First-principles data

| crystal | symmetry | system | functional | remark | magnetic moment [μB/atom] | experiment |
|---|---|---|---|---|---|---|
| Cs2CuF6Tl | Fm-3m | on the lattice of Rb2CuTlF6 | r²SCAN | - | 0.05 | - |
| H6VO3F3 | R3m | at 1.5 GPa | r²SCAN | - | 0.15 | - |
| Co3NiPd2Pt2 | P-4m2 | - | GGA-PBEsol | - | 0.97 | - |
| Cr2Ge2Np | I4/mmm | - | rMS-RPBEl | - | 0.74 | - |
| S10V4Zr | P-3m1 | -1% biaxial strain in the (0001) plane | r2SCAN+rVV10 | - | 0.27 | - |
| Co2IrMoO8 | C2/m | - | r²SCAN | - | 0.17 | - |
| AlB2-type B2Mn | P6/mmm | - | WC | not the ground state | 0.65 | saturation moment per atom 0.19 μB (per Mn atom, corrected for Mn3B4 impurity) |
| Co3Ni2Ru5 | Amm2 | Amm2 order with 50% unlike pairs | OFR2 | - | 0.26 | - |
| FeIr2Rh | I-4m2 | - | HISS | - | 0.99 | - |
| Ba2FeO6Ta | P4/mmm | +0.8% biaxial strain in the (001) plane | GGA-PBEsol | not the ground state | 0.40 | - |
| double perovskite Ba2ErNbO6 | - | - | GGA-PBEsol | - | 0.30 | - |
| CaS3V | Pnma | - | r2SCAN+rVV10 | - | 0.20 | - |